DFT results

the gas-phase reaction HiPr-amd → CH3CH(CH3)NHC(CH3)NH + CH3CHCH2, HiPr-amd: N,N'-diisopropylacetamidine / ωB97M-V//PBE0-D3(BJ) in PySCF (remark: this method missed its lab check on main-group barriers) / ΔH‡_298 (single step): 272.4 kJ mol⁻¹